| crystal | symmetry | case | theory | remark | result |
|---|---|---|---|---|---|
| BaGe2O5 | Cmce | - | r²SCAN | - | percent change in lattice parameter a per 1% change in volume 0.18; relative change in lattice constant b (%) for a volume expansion of 1% 0.23; percent expansion of the c axis for 1% volume expansion 0.59 |
| monoclinic boron trisulfide | No. 14 | - | r2SCAN and r2SCAN+rVV10 | - | static k value 5.2 |
| MgZnSeS | R3m | electrons | HSE06 with spin–orbit coupling | - | S (900 K, doping 1e+18 cm⁻³) -421 μV K⁻¹; S (900 K, doping 1e+19 cm⁻³) -230 μV K⁻¹; S (900 K, doping 1e+20 cm⁻³) -82 μV K⁻¹ |
| tetragonal KCuC2 | No. 131 | - | r²SCAN | - | wavenumber of the most intense infrared band 274 cm^-1; intensity of the strongest IR band 106 km/mol; IR intensity summed over all modes 289 km/mol; maximum polar-mode LO frequency ωLO 684 cm^-1 |
| Ca2Ge7O16 | P-4b2 | - | r²SCAN | - | static k value 9.5 |
| orthorhombic MgCdTe2 | No. 31 | - | r2SCAN+rVV10 | - | average phonon frequency of the Mg atoms 227 cm^-1; average phonon frequency of the Cd atoms 95 cm^-1; average phonon frequency of the Te atoms 100 cm^-1 |
| Lu2WO6 | P2/c | - | r²SCAN | - | optical dielectric constant 4.67; lattice contribution to the permittivity ε_latt 16.0; index of refraction 2.16; optical birefringence 0.106; sub-bandgap reflectance 0.135; clamped-ion polarisability 14.1 Å³ per formula unit |
| monoclinic BEL | No. 15 | hole carriers | r2SCAN with spin–orbit coupling | - | S (600 K, doping 1e+18 cm⁻³) 718 μV K⁻¹; S (600 K, doping 1e+19 cm⁻³) 520 μV K⁻¹; S (600 K, doping 1e+20 cm⁻³) 325 μV K⁻¹; S (600 K, doping 1e+21 cm⁻³) 149 μV K⁻¹ |
| PbReO4Cl | Pmn21 | - | r²SCAN | without LO-TO splitting | top zone-centre optical mode 1005 cm^-1 |
| monoclinic AgGe2As3 | No. 9 | - | r2SCAN with spin–orbit coupling | The undoped crystal's own electrons and holes change the coefficient by 10 μV/K or more up to 10²⁰ per cm³ at 300 K, up to 10²⁰ at 600 K and up to 10²¹ at 900 K, and the second set's often at heavier doping and lower temperature too. Those values, of which some even have their sign reversed, hang on the overlap, and on giving electrons and holes the same relaxation time. r2SCAN can close a real gap. HSE06 gives these bands no gap | intrinsic carrier concentration at 300 K 9e+19 cm⁻³; intrinsic carrier concentration at 600 K 1.2e+20 cm⁻³; intrinsic carrier concentration at 900 K 1.7e+20 cm⁻³ |
| tetragonal FeCo5Ga4 | No. 123 | - | GGA-PBEsol | - | electron-phonon mass enhancement parameter λ of minority-spin carriers 0.11; spin-resolved λtr for the minority channel 0.089 |
| orthorhombic MgZnSe2 | No. 31 | n-type carriers | HSE06 with spin–orbit coupling | - | S (600 K, doping 1e+18 cm⁻³) -360 μV K⁻¹; S (600 K, doping 1e+19 cm⁻³) -175 μV K⁻¹; S (600 K, doping 1e+20 cm⁻³) -53 μV K⁻¹ |
| monoclinic SrSb2O4 | No. 12 | hole carriers | r2SCAN with spin–orbit coupling | - | peak relaxation-time-normalized power factor at 300 K 7.2 ×10¹⁰ W/(m K² s); peak relaxation-time-normalized power factor at 600 K 25 ×10¹⁰ W/(m K² s); peak relaxation-time-normalized power factor at 900 K 35 ×10¹⁰ W/(m K² s) |
| trigonal Ac2O2Se | No. 164 | - | r²SCAN | - | mean on-site interatomic force constant (IFC) for Ac 172 N/m; mean on-site interatomic force constant (IFC) for O 105 N/m; mean on-site interatomic force constant (IFC) for Se 84 N/m |
| orthorhombic magnesium indate | No. 74 | - | HSE | - | optical dielectric constant 3.74; index of refraction 1.93; optical birefringence 0.031; sub-bandgap reflectance 0.101; clamped-ion polarisability 10.0 Å³ per formula unit |
| monoclinic digallium pentatelluride | No. 12 | - | r2SCAN+rVV10 | - | average phonon frequency of the Ga atoms 156 cm^-1; average phonon frequency of the Te atoms 98 cm^-1 |